DFT results

Hf6GaSn in P-6m2 / GGA-PBE / DOS within ~0.2 eV of E_F: 0.569 states/eV per atom
Fe2RuScO6 in R3 / GGA-PBEsol / DOS within ~0.2 eV of E_F: 0.393 states/eV per atom / DOS spin polarization near E_F: -69.40 % / max. atomic spin moment m_s: 3.506 Bohr magnetons